Q: What does r2SCAN+rVV10 give for the (010) face of Ga2P2HCl (#31)?
A: The semilocal ionization energy is 6.66 eV and the EA (semi-local DFT) is 4.33 eV.

Q: What does r²SCAN give for the (001) face of Ra2Ba2O7 (#129) (remark: about 0.6 eV less on a face of like energy)?
A: The semilocal ionization energy is 3.61 eV and the EA (semi-local DFT) is 1.37 eV.

Q: What does r2SCAN+rVV10 give for the (001) face of SnZn8S8Cl4 (#111)?
A: The semilocal ionization energy is 7.16 eV and the EA (semi-local DFT) is 4.78 eV.

Task: estimate the r2SCAN+rVV10 result for the (001) face of ZnAgF7 (#74).
Answer: semilocal ionization energy 10.36 eV and EA (semi-local DFT) 9.89 eV

Task: estimate the r2SCAN+rVV10 result for the (21-31) face of rhombohedral zinc orthogermanate (remark: about 0.3 eV more on a face of like energy).
Answer: semilocal ionization energy 7.40 eV and EA (semi-local DFT) 4.71 eV

Task: estimate the r2SCAN+rVV10 result for the (010) face of VRuO2F6 (#38) (remark: the crystal distorts in a learned potential).
Answer: semilocal ionization energy 9.31 eV and EA (semi-local DFT) 8.09 eV

Task: estimate the r²SCAN result for the (110) surface of Li3Ba3Lu2BiO9 (C2221).
Answer: semilocal ionization energy 3.18 eV and EA (semi-local DFT) 0.30 eV

Q: What does r²SCAN give for the (210) face of WLa2O6 (#19) (against: InP)?
A: The semilocal ionization energy is 6.42 eV and the EA (semi-local DFT) is 2.71 eV.

Task: estimate the r2SCAN+rVV10 result for the (010) face of Al2In4S9 (#36) (against: water).
Answer: semilocal ionization energy 6.92 eV and EA (semi-local DFT) 4.75 eV

Q: What does r2SCAN+rVV10 give for the (001) face of Ga8O11F2 (#12) (atoms: as cut)?
A: The semilocal ionization energy is 9.46 eV and the EA (semi-local DFT) is 6.34 eV.

Q: What does r2SCAN+rVV10 give for the (0001) face of CaLi2OS (#194) (remark: from the mean of two faces 0.7 eV apart; about 0.6 eV more on a face of like energy)?
A: The semilocal ionization energy is 4.50 eV and the EA (semi-local DFT) is 0.20 eV.

Task: estimate the r2SCAN+rVV10 result for the (100) face of Y4C3 (#220) (atoms: as cut).
Answer: semilocal ionization energy 3.78 eV and EA (semi-local DFT) 3.06 eV